Q: What does DD-PBE0 on HSE06 geometries give for potassium at the zinc position in wurtzite ZnO (charge 0, spin 1/2, about Cs symmetry, nucleus: Zn with 4 O at 1.94 to 2.07 Å, 2.07 Å from the atom with the most spin) (remark: the isotropic part lacks core polarization)?
A: The isotropic ⁶⁷Zn hyperfine coupling a is -12.3 MHz and the axial ⁶⁷Zn hyperfine coupling b (A∥ = a + 2b) is 1.70 MHz.